Computed values

Within DFT (PBEsol), the (11-20) facet of Ni2PtCo2 (R3m) (5.1 Å film) is found to have a net spin moment of 1.06 μB per atom.

BaSrMgWO6 (F-43m) was studied in DFT (PBE), where its lattice constant a equals 8.103 Å.

The (1 0 0) facet of NiCoTiSi6 (I4mm) (7.3 Å film) was studied in DFT (PBE), where its electronic DOS in a window of about ±0.2 eV centered on the Fermi energy equals 0.427 states/eV per atom.

Within DFT (PBEsol), the (0 1 0) facet of SnSiO4 (Cmmm) (9.7 Å film) is found to have an electron affinity of 5.71 eV.

Ge3Sn2Si3 (Cm) was studied in DFT (PBEsol), where its mean interatomic distance between silicon and its 4 nearest neighbouring atoms equals 2.466 Å and its mean interatomic distance between tin and its 4 nearest neighbouring atoms equals 2.603 Å.

Within r2SCAN meta-GGA, Ga3AsN2 (Cmc21) is found to have a ΔH_mix relative to GaN (P63mc) and GaAs (P63mc) of 181.3 meV per atom.

Within r2SCAN meta-GGA, the (11-20) facet of Zn2MgTe3 (P3m1) (4.4 Å film) is found to have an electron affinity of 2.81 eV.

The v_C^× defect (site 3 of 3) in Ta8C5 (R-3m) (26-atom cell, Ta-rich) was studied in r2SCAN meta-GGA, where its defect formation energy equals 0.09 eV.

Within revPBE, a neutral P vacancy in LaFe4P12 (Im-3) (34-atom cell, from the pure elements) (remark: doubtful: it includes the strain energy of another functional's geometry) is found to have a defect formation energy of 2.89 eV.

A neutral Sn vacancy in Cd2SnGeO6 (R3) (40-atom cell, from the pure elements) was studied in PET-OMat-S (machine-learned potential), where its defect formation energy equals 8.81 eV.

When Ti5Ge3 (P63/mcm) is measured, a = 7.552, c = 5.234 Å (Mn5Si3 type (D8_8), X-ray diffraction). Within DFT (PBEsol), Ti5Ge3 (P63/mcm) is found to have a lattice constant a of 7.498 Å and a c lattice constant of 5.150 Å.

Within DFT (PBE), a two-dimensional structure of NbTaTe2Se2 is found to have a work function φ of 5.20 eV.

GaIn3Sb4 (Amm2) was studied in r²SCAN+D3(BJ), where its Debye characteristic temperature from elastic data equals 212.8 K.

Within DFT (PBE), the (11-20) surface of MoSiC2 (P63mc) (7.8 Å film) is found to have a surface energy of 1.82 J/m².

The Zr_Hf defect in Ti2HfC3 (P-3m1) (1 in 4) was studied in DFT (PBE), where its substitution energy equals 0.27 eV.

NiCoFe (Imm2) was studied in DFT (PBEsol), where its volume equals 10.7 Å3/atom.